amorphous indium gallium zinc oxide with an atomic ratio of In:Ga:Zn = 2:1:2, O atom (bonded to 1 In, 1 Ga and 2 Zn; 3.24 Å from the defect) at interstitial H (charge -1; as H on metal; nearest metals In at 1.8 Å, Zn at 1.9 Å, Ga at 2.7 Å, Zn at 2.8 Å and In at 3.6 Å) / DFT-r2SCAN (remark: not checked against measurements; a learned potential made the glass; usually not the lowest form at this charge; includes a lasting rearrangement of the glass; without the cell's charged background, about 0.2 eV higher per unit of positive charge; with the core hole its sign may differ) / initial-state ΔBE(O 1s) vs. the O mean in the defect-free film 0.18 eV / defect-induced initial-state shift in the O 1s binding energy of the same atom 0.12 eV
hydrogen transfer from adsorbed CNH to the Si-terminated HfSi(210) surface (b < c < a setting) to form adsorbed CN / RPBE//rev-vdW-DF2 / transition-state energy relative to the adsorbed reactant 0.83 eV
α-Al2O3 (space group R-3c), Y on Al's site next to interstitial O, charge +1, spin 1/2, about C1 symmetry, nucleus: Y with 10 O at 2.02 to 3.05 Å, part of the defect, 2.45 Å from the atom with the most spin / PBEsol on HSE06 geometries (remark: the isotropic part lacks core polarization) / ⁸⁹Y isotropic hyperfine coupling constant 3.73 MHz / A_dip(⁸⁹Y) (A∥ = A_iso + 2A_dip) 0.24 MHz
amorphous indium gallium zinc oxide with an atomic ratio of In:Ga:Zn = 1:1:4, O atom (neighbours Ga at 1.82 Å (which has 4 O), Zn at 1.90 Å (3 O), Zn at 1.95 Å (4 O); 3.13 Å from the defect) at an O vacancy (charge 0; the missing O was bonded to 3 Zn; nearest metals Zn at 1.6 Å, Zn at 1.7 Å, Zn at 2.1 Å, Zn at 3.0 Å and Zn at 3.0 Å), smeared by 1 eV, energy axis anchored to the peak position measured for ZnO / LAK with a full core hole on r2SCAN geometries (remark: not checked against measurements; a learned potential made the glass) / O K-edge XAS peak cross-section (1st of 3 peaks) 0.94 Mb / cross section at the 2nd of 3 maxima in the O K-edge NEXAFS 0.56 Mb / O K-edge XANES peak cross-section (peak 3 of 3) 0.54 Mb
bare Cu(111) slab, In atom (bonded to 3 Cl, and to 3 Cu of the surface) of intact adsorbed InCl3, surface coverage 1.14 nm⁻² / r2SCAN on r2SCAN+rVV10 geometries (remark: at best metastable, as a reacted form is lower) / In Bader charge (ground state) 1.17 e / final-state Bader charge of In, including the core-hole charge 1.28 e / Bader electrons gained by the adsorbate upon core-hole creation (overestimates the charge transfer) 0.89
Mg,Ta co-doped antipolar orthorhombic Pbca ZrO2 with 6.25% Mg and 12.5% Ta on the cation sites, no applied stress, one SQS realization with cell contents Zr26Ta4Mg2O64 / r2SCAN+rVV10 / Bader charge of Ta (average) 3.03 e / Bader charge of Zr (average) 2.69 e / Bader charge of Mg (average) 1.78 e / Bader charge of O (average) -1.34 e
the reaction cyclo[CH2CH2CH2CH2CH]* → cyclo[CH2CH2CH2CHCH]* + H* on Al/Cu-terminated η2-CuAl(001) (axes b < c < a) / r2SCAN+rVV10//rev-vdW-DF2 (remark: the same calculation in rev-vdW-DF2 missed its lab check) / transition-state energy relative to the adsorbed reactant 1.19 eV
bare Ni(111), band of the antisymmetric Mo-O stretch of O bonded to Mo and Ni (one mode per cell) at the reacting site after the step MoO2Cl2 → MoO2Cl* + Cl*, 0.8 nm² cell / rev-vdW-DF2 (remark: such values missed their lab check in r2SCAN+rVV10; the product may have lower forms) / ω_harm 786 cm⁻¹
tetragonal Ru2Al3 (space group I4/mmm, no. 139), Mo dissolved, chemical potentials bounded by the elemental phases or spontaneous vacancy formation, competing compounds not considered / optB86b-vdW on r2SCAN geometries (remark: the same calculation in r2SCAN missed its lab check) / equilibrium Ea for Al-vacancy-assisted diffusion from the ground-state site, Ru-rich 2.64 eV / equilibrium activation energy Q for diffusion via Al vacancies in the Al-rich limit, measured from its lowest-energy site 4.70 eV
layered hexagonal AlN co-doped with 8.33 cat% Ca and 8.33 cat% Zr, held flat, wz (0001) in-plane lattice, ε∥ = -3%, 1 SQS, Al40Ca4Zr4N48 / DFT-PBEsol (remark: not checked against measurements) / a-axis lattice constant 3.117 Å / cell length c 4.838 Å
clean GaSb(110), reaction InCH3(g) → InCH3* (adsorption of a growth species), 1.58 nm² cell / ωB97M-V//r2SCAN+rVV10 (remark: not checked against measurements) / adsorption energy Ead (more negative means stronger binding) -1.61 eV
an O vacancy near the interface of HfO2/SiO2 on Si(110), 0.1 Å into the amorphous HfO2 from interface 2, the first interface of SiO2 with HfO2, at a site bonded to 2 Hf + 1 Si / DFT-HSE06 (remark: one site in one model) / M_tot (spin) for charge state +2 0.00 μB / smallest Hf-Hf interatomic distance across the vacant site (charge state +2) 3.77 Å
Si3N4 on the polar faces of GaN, N atom (bonded to 1 N at 1.64 Å, 2 Si at 1.78 to 1.82 Å and 1 Ga at 2.06 Å; 2.7 Å from the defect's centre; 1.3 Å into the amorphous Si3N4 from the interface at the Ga face (0001) of GaN) at an N dangling bond (backed by two Si and one Ga) (charge +1; 1.3 Å into the amorphous Si3N4 from the interface at the Ga face (0001) of GaN) in a stack / DFT-HSE06 (remark: one small model of the interface; includes a wider rearrangement of the stack) / ground-state IAO charge of N -0.71 e
NbAl3 (space group I4/mmm), dissolved Os, rich limits set by the pure elements or spontaneous vacancies, ignoring other compounds / RPBE on r2SCAN geometries (remark: the same calculation in r2SCAN missed its lab check) / equilibrium Ea for Al-vacancy-assisted diffusion from the ground-state site, Nb-rich 2.65 eV / equilibrium activation energy Q for diffusion via Al vacancies in the Al-rich limit, measured from its lowest-energy site 5.03 eV
cubic CaF2, N interstitial migration, path: the lowest for long-range travel, charge +1 / DFT-PBEsol (remark: the supercell may bias an open shell's anisotropy; not checked against measurements) / biaxial strain sensitivity of the activation energy for migration, (001) plane, tension positive 3 meV/% / smallest signed change in migration barrier per unit tensile strain over all orientations, uniaxial stress along [110] -18 meV/% / max. dE_m/dε over orientations (uniaxial stress ∥ [110], tensile ε > 0) 20 meV/%
cubic AlSb (space group F-43m, no. 216), Sb primary knock-on atom (PKA), PKA coordinated by 4 Al, 144-atom supercell, 0 K, recoil direction [1 0.08 0.09], 55° from the direction to a bonded neighbor, impact parameter 1.6 Å with the Al atom 4.9 Å ahead, single trajectory, PKA energy 14.3 eV / PBEsol on r2SCAN geometries (remark: not checked against measurements) / stored defect energy after relaxation 6.15 eV